uncoated TiN(100) substrate, ordered monolayer of the phosphonic acid C18H39O3P (R-PO(OH)2 → RPO3H* + ½ H2, R = octadecyl) by r2SCAN+rVV10 on rev-vdW-DF2 geometries (remark: not checked against measurements; a small difference, which magnifies errors) → reaction energy per added molecule (on going from 3.20 to 3.74 per nm², negative if favourable) -4.9 eV, reaction energy per added molecule (on going from 3.74 to 4.48 per nm², negative if favourable) -5.5 eV
second intermediate in the aqueous oxidation of the Ge-Si bond of Ge(OH)2-Si on an edge of a ten-atom cage cut from silicon and capped with H, as on a (100) face, with Si elsewhere (a cluster model of SiGe) by H2O2, 3 further explicit waters, etchant at 1 mol/L, multistep oxidation; at this point: with the bond broken and nothing in its place by ωB97M-V/SMD//B3LYP-D4 → Ge-Si Wiberg bond order (bond to the leaving group) 0.19, intrinsic atomic orbital charge on the central Ge 0.51 e, intrinsic atomic orbital charge on the leaving Si 0.61 e
gas-phase dissociative ionization e⁻ + PdMe2(PMe3) → PdMe(PMe3)⁺ + CH3 + 2 e⁻ by B2GP-PLYP-D3(BJ)//ωB97X-D3(BJ) (remark: not checked against measurements) → thermochemical threshold energy at 0 K 7.75 eV
bare RuAl(110) slab, recoil ejection of Ru from the surface, kick along the outward normal to the Ru atom, which has 4 Ru-Ru and 6 Ru-Al bonds to the surface and is outermost, 1.00 nm² cell at 0 K, one trajectory after a recoil of 7.863 eV by r2SCAN molecular dynamics → force pulling the Ru back (at 14.7 fs) 2.35 eV/Å, force pulling the Ru back (at 27.36 fs) 2.60 eV/Å, force pulling the Ru back (at 44.26 fs) 2.57 eV/Å, force pulling the Ru back (at 63.91 fs) 2.46 eV/Å, force pulling the Ru back (at 83 fs) 2.21 eV/Å, force pulling the Ru back (at 114.17 fs) 1.49 eV/Å
W (bcc) sigma-5 (210)[001] symmetric tilt boundary containing Mg, one solute per 0.90 nm² of boundary area by r2SCAN meta-GGA (remark: not checked against measurements) → free-surface segregation energy from a substitutional site in bulk W (negative if bound) (solute at its most stable site on either fracture surface) -2.94 eV
non-crystalline Ga-Zn oxide of metal composition Ga:Zn = 1:2, O atom (bonded to 2 Ga and 1 Zn; 3.20 Å from the defect) at interstitial H (charge +1; as a hydroxyl; nearest metals Ga at 2.3 Å, Zn at 2.4 Å, Ga at 2.4 Å, Ga at 2.6 Å and Zn at 2.7 Å) by HSE06 on r2SCAN geometries (remark: such values missed their lab check; a learned potential made the glass) → quadrupole coupling C_Q of ¹⁷O 5.53 MHz
indium gallium zinc oxide (InGaZnO4) (P2/m, #10), vanadium incorporated on the Ga sublattice, Ga and Zn ordered in rows, charge 0, spin 1, about Cs symmetry, nucleus: In with 6 O at 2.15 to 2.21 Å, 3.63 Å from the atom with the most spin, mean of 2 alike by DD-PBE0 on HSE06 geometries → quadrupole coupling eQVzz/h of ¹¹⁵In 150 MHz, net spin on the atom (in its Voronoi cell) 0.002 electrons
bilayer of GaSe-type Ga2SSe (Se-Ga-Ga-S from the bottom) on ZrS2 in AbC AbbA stacking, site order bottom to top, uppercase = anion, coherently strained layers by r2SCAN+rVV10 (remark: not checked against measurements) → valence band maximum relative to the vacuum above (at 0.21 of the way from Γ to K) -6.262 eV, share of the valence band maximum on layer 1 from the bottom 10 %, share of the valence band maximum on layer 2 from the bottom 90 %, conduction band minimum relative to the vacuum above (at M) -5.446 eV, share of the conduction band minimum on layer 1 from the bottom 99 %, share of the conduction band minimum on layer 2 from the bottom 1 %
ordered Ga0.875Al0.125As (F-43m, #216), Co incorporated on the Al sublattice, alloy with ordered site occupancies by DD-RSH-CAM (remark: a further charge may be stable; this method missed its lab check) → highest stable charge 0.00 e, lowest stable charge -1 e
gaseous CrCl4, name: chromium tetrachloride by binary-encounter-Bethe (BEB) theory on G0W0 levels//ωB97X-D3(BJ) (remark: not checked against measurements) → total electron-impact ionization cross section at 100 eV 15.9 Å², total electron-impact ionization cross section at 200 eV 12.7 Å², total electron-impact ionization cross section at 500 eV 7.47 Å², total electron-impact ionization cross section at 1000 eV 4.53 Å²
beta-gallia (C2/m, #12), missing Ga atom paired with F incorporated on the O sublattice, Ga site with 4 O neighbours at a mean 1.84 Å and O site with 3 Ga neighbours at a mean 1.91 Å, magnetic moment 2 μ_B at q = 0 and 1 μ_B at q = -1 by DD-r2SCAN (remark: the carrier changes its orbital on the way; from an extrapolated curve; such barriers missed their lab check, and real ones can be far lower) → classical capture barrier from the configuration-coordinate curves (electron capture at charge 0) 0.54 eV
calcium difluoride (CaF2) (Fm-3m, #225), interstitial N (N_i) diffusion, path: the lowest for long-range travel, charge -1 by HSE06 hybrid DFT (remark: a rival form or path lies close; the supercell may bias an open shell's anisotropy; not checked against measurements) → slope of the migration barrier with tensile biaxial strain in the (001) plane (minimum over orientations) -61 meV/%, slope of the migration barrier with tensile biaxial strain in the (001) plane (maximum over orientations) -43 meV/%, slope of the migration barrier with tensile strain under uniaxial stress along [110] (minimum over orientations) -29 meV/%, slope of the migration barrier with tensile strain under uniaxial stress along [110] (maximum over orientations) 6 meV/%
zinc-blende GaAs (F-43m), O on As's site next to Te on As's site, charge +1, spin 1/2, about C1 symmetry, nucleus: Ga with 4 As at 2.45 Å, 4.05 Å from the atom with the most spin, the higher in isotropic coupling's size of 2 such by DD-PBE0 on HSE06 geometries (remark: this charge is never the stable one) → net spin on the atom (in its Voronoi cell) 0.023 electrons
amorphous 1:4:1 indium-gallium-zinc oxide, O atom (bonded to 2 Ga and 1 Zn at 1.84 to 2.08 Å), defect-free, melt-quenched sample 4 by r2SCAN with semicore states (remark: such values missed their lab check; a learned potential made the glass) → quadrupole coupling C_Q of ¹⁷O 5.17 MHz
4H-carborundum, interstitial C paired with vanadium incorporated on the Si sublattice, 4H polytype, charge +2, spin 1/2, on the quasi-cubic site of Si, about Cs symmetry, nucleus: V with 5 C at 1.78 to 2.13 Å and 3 Si at 2.47 to 2.56 Å, part of the defect and with the most spin by PBEsol on HSE06 geometries (remark: transition-metal guests' couplings missed their lab check; the orbital term is left out, and may be large) → axial ⁵¹V hyperfine coupling b (A∥ = a + 2b) -29.5 MHz
homogeneous gas reaction in which RhCl(PF3) oxidatively adds PH3 to afford RhH(PH2)Cl(PF3) by ωB97X-D3(BJ) → Hirshfeld charge on the Rh in the first reactant 0.35 e, P-H distance (reacting bond in the second reactant) 1.42 Å, P-H Mayer bond order (reacting bond in the second reactant) 0.98, Hirshfeld charge on the P in the second reactant 0.02 e
nitrogen on the oxygen site with added fluorine near the interface of a-Al2O3 on a-InGaZnO4, in the amorphous InGaZnO4, 0.2 Å away from interface 1 by HSE06 hybrid DFT (remark: one site in one model; includes a wider rearrangement of the stack; an unsure charge correction; its depth differs with its charge; not checked against measurements) → binding energy (positive if bound) relative to interstitial F 6.3 Å into the amorphous InGaZnO4 (Fermi level at the VBM of amorphous InGaZnO4) 2.85 eV
scandium trialuminide (Al3Sc) (Pm-3m, #221), random substitution of aluminum by rhodium, Al-site fraction 16%, overall site fraction 12.0/100 by r2SCAN on PBEsol geometries → rough share of the projected density of states at the Fermi level (on Sc) 46 %, rough share of the projected density of states at the Fermi level (on Al) 18 %, rough share of the projected density of states at the Fermi level (on Rh) 35 %
reaction Sc(N(CH3)2)3(g) + 1/3 Si3H8(g) → ScSi(s) + 3 CH3NCH2(g) + 17/6 H2(g) by r2SCAN+rVV10//rev-vdW-DF2 (remark: this method missed its lab check, putting depositions too far uphill) → electronic reaction energy 2.92 eV, reaction free energy with each gas at 1 bar (200 °C) -0.34 eV, reaction free energy with each gas at 1 bar (300 °C) -0.91 eV, reaction free energy with each gas at 1 bar (400 °C) -1.49 eV
Pt2W (Immm, #71), monocrystalline with (111) top facet, current flow in the plane of that facet and normal to [1-10], zero surface specularity by r2SCAN + a Boltzmann size-effect model (remark: not checked against measurements; its bulk resistivity comes from a calculation that missed its lab check) → square-wire resistivity at 295 K (5 nm wide) 82.9 μΩ cm, square-wire resistivity at 295 K (10 nm wide) 59.1 μΩ cm, square-wire resistivity at 295 K (20 nm wide) 47.1 μΩ cm
amorphous In-Ga oxide (In:Ga = 3:1), O atom (bonded to 2 In and 1 Ga; 3.34 Å from the defect) at an O vacancy (charge +2; the missing O was bonded to 2 In and 1 Ga; nearest metals Ga at 2.1 Å, In at 2.5 Å, In at 2.7 Å, In at 3.1 Å and In at 3.2 Å) by LAK on r2SCAN geometries (remark: such values missed their lab check; a learned potential made the glass) → quadrupole coupling C_Q of ¹⁷O 4.84 MHz
carbon (C) (Fd-3m, #227), substitutional Pt, ground-state structure at each charge state q by HSE06 hybrid DFT (remark: the spin is unsure) → transition level above valence band (+1/0) 2.43 eV, pressure coefficient of the transition level's height above the valence band (+1/0) 3 meV/GPa, pressure coefficient of the transition level's depth below the conduction band (+1/0) 2 meV/GPa
AlH3(N(CH3)3) adsorbed on Al-terminated Al3Ti(110) precovered with 15.0 F per nm², supercell area of 1.4 nm² by rev-vdW-DF2 (remark: this method missed its lab check on clean surfaces; the surface itself rearranges; the layer rearranges into a lower form than its reference; an adsorbed state may be short-lived; it may split as it lands; may include a further rebuilding of the surface; it binds differently on the clean surface) → change in adsorption energy from the clean surface (positive if weaker) 0.64 eV
Al3Hf (I4/mmm), free-standing 2.96 nm thick (101) film, D022 structure, 33 atomic layers, both faces Al-terminated and cut 0.90 Å above the next Al layer, 300 K, current along [010] by r2SCAN meta-GGA (remark: not checked against measurements; partly reconstructed from the ideal cut) → ballistic conductance per width 15.9 G₀/nm, ballistic conductance per cross-sectional area 0.418 ×10¹⁵ S/m², ratio to the bulk's ballistic conductance per area 0.802, ratio to the bulk's conductivity (at the same constant relaxation time) 0.680